Calculated properties

Compound; Space group; Case; experiment; Theory; Remark; Result
ZrBi3AgNa2S8; #12; -; -; MACE-MPA-0 (machine-learned potential); -; volume 24.8 Å³/atom
Zr2Hf; #191; (10-10) surface plane, 8.6 Å slab; -; HISS; -; density of states within about 0.2 eV of the Fermi level 0.828 states/eV per atom
BiCu2F8; #12; -; -; r2SCAN+D3(BJ); doubtful: it includes the strain energy of another functional's geometry; energy of formation -1.98 eV/atom
ordered Mg0.5Cd0.5S; #33; (100) surface plane, 10.6 Å slab; -; MS-PBEl; -; electron affinity 3.45 eV
Nb6WRh; I4/mmm; (100) surface, 4.6 Å film; -; PET-OMAD-S (machine-learned potential); -; surface energy 2.28 J/m2
In4Se3S2; #12; zinc atom occupying an indium lattice site (Zn_In) (next to 3 S and 3 Se), on 1 of 12 sublattice sites; -; r²SCAN; -; "lattice constant a 13.35 Å; lattice constant b 3.938 Å; lattice constant c 9.785 Å; mean distance from the doped site to its 6 nearest neighbours 2.758 Å; change in volume per atom -1.589 %"
Al2Ga4Ag2Mg3; #164; (10-10) surface plane, 7.6 Å slab; -; HSE; doubtful: it includes the strain energy of another functional's geometry; surface energy 0.96 J/m2
CuSe2Cl; #14; two-dimensional (2D) nanosheet, 1L nanosheet; bulk CuSe2Cl (P21/c): optical gap 1.6 eV (single crystal, 298 K, spectral reflectance); DFT-LDA; -; calculated band gap 0.78 eV
InCu2Ba; #194; -; -; DFT-LDA; -; "elastic constant C33 69.54 GPa; elastic constant C44 12.10 GPa; Poisson's ratio (Hill average) 0.328; longitudinal speed of sound in a polycrystal 3.506 km/s; transverse speed of sound in a polycrystal 1.774 km/s; elastic Debye temperature 206.7 K"
PtZrHfSe6; #156; neutral platinum on the hafnium site (Pt_Hf), 36-atom supercell, elemental reference states; -; HSE; doubtful: it includes the strain energy of another functional's geometry; defect formation energy 3.88 eV
ordered WS0.25Te1.75; #156; antimony atom occupying a tellurium lattice site (Sb_Te) (site 1 of 7), on 1 of 28 sublattice sites; -; SevenNet-l3i5 (machine-learned potential); doubtful: it includes the strain energy of another functional's geometry; substitution energy 0.58 eV
tetragonal rutile SnO2; -; -; band gap 3.5 eV (approximate); HSE; -; calculated band gap 2.90 eV
MoHf2Ba3O9; #164; neutral oxygen monovacancy (V_O) (next to 1 Hf and 1 Mo), 30-atom supercell, elemental reference states; -; SCAN+rVV10; doubtful: it includes the strain energy of another functional's geometry; defect formation energy 6.30 eV
In2Cu4TiMg; #123; scandium atom occupying a titanium lattice site (Sc_Ti), on 1 of 4 sublattice sites; -; r2SCAN+SOC; -; substitution energy -0.65 eV
ordered Ta0.25Nb0.75Fe2; #160; manganese atom occupying an iron lattice site (Mn_Fe) (site 2 of 4), on 1 of 32 sublattice sites; -; r²SCAN; -; "lattice constant a 4.865 Å; lattice constant c 23.88 Å; mean distance from the doped site to its 6 nearest neighbours 2.451 Å; change in volume per atom 0.043 %"
Al3GaW3Ge2; #5; neutral aluminum monovacancy (V_Al) (next to 3 Ga, 2 Ge and 5 W), 27-atom simulation cell; -; vdW-DF3-opt1; -; density of states within about 0.4 eV of the Fermi level 0.326 states/eV per atom
Al3Y2Si2; #12; (100) surface plane, 5.0 Å slab; -; r²SCAN; -; calculated band gap 0.00 eV
SnPb4SeTe4; #166; gallium atom occupying a tin lattice site (Ga_Sn), on 1 of 4 sublattice sites; -; r²SCAN; -; substitution energy 0.56 eV
ordered Ba0.75Ca0.25; -; thin film exposing the (110) face, thickness ~14 Å, Eu replacing the outermost Ba atoms; -; r²SCAN; -; "density of states within about 0.2 eV of the Fermi level 1.044 states/eV per atom; spin polarisation near the Fermi level 11.45 %; largest spin moment on one atom 7.541 μB"
AlRuNbMg; #216; (110) surface plane, 4.4 Å slab; -; GGA-PBEsol; -; surface energy 1.86 J/m2
Al5AgTi4; #123; (110) surface plane, 6.0 Å slab; -; HSE; -; calculated band gap 0.00 eV
chalcopyrite CuGaSe2; I-42d; Ti substituting for Cu, 1 in 8; -; r²SCAN; -; "lattice constant a 5.656 Å; lattice constant c 11.22 Å; mean distance from the doped site to its 4 nearest neighbours 2.540 Å; change in volume per atom 2.829 %"
half-Heusler RuVSb; #216; (110) surface plane, 8.4 Å slab; -; GGA-PBEsol; -; surface energy 1.89 J/m2
Cu2SiSe4; I-42m; (101) surface, 9.5 Å film; -; vdW-DF3-opt1; doubtful: it includes the strain energy of another functional's geometry; surface energy 0.45 J/m2
Zn6MgTe7; #160; neutral native tellurium interstitial (Te_i), 42-atom simulation cell; -; HSE; -; "calculated widest gap near the Fermi level 2.207 eV; calculated gap between filled and empty levels 2.207 eV"
Li2GeF6; #136; (001) surface plane, 8.8 Å slab; -; r²SCAN; -; ionization energy 8.83 eV
In3AlN4; Pc; C substituting for N (site 4 of 4), 1 in 16; -; HSE; doubtful; calculated widest gap near the Fermi level 0.652 eV
RuCaBa2O6; #225; -; -; r²SCAN; not the ground state; "density of states within about 0.4 eV of the Fermi level 0.338 states/eV per atom; spin polarisation near the Fermi level 97.25 %; shear modulus (Hill average) 60.72 GPa; Young's modulus (Hill average) 156.3 GPa; elastic constant C11 224.1 GPa; elastic constant C12 71.89 GPa"
SrSb2; #11; lanthanum atom occupying a strontium lattice site (La_Sr), on 1 of 8 sublattice sites; -; r2SCAN-L; doubtful: it includes the strain energy of another functional's geometry; substitution energy -0.20 eV
RhNb; #51; silver atom occupying a niobium lattice site (Ag_Nb) (site 1 of 2), on 1 of 12 sublattice sites; -; GGA-PBEsol; -; substitution energy 1.11 eV
Pt2V3Nb3; #155; (10-10) surface plane, 4.0 Å slab; -; HSE; doubtful: it includes the strain energy of another functional's geometry; surface energy 2.61 J/m2
Al4CuRu3; #47; -; -; DFT-LDA; -; density of states within about 0.4 eV of the Fermi level 0.333 states/eV per atom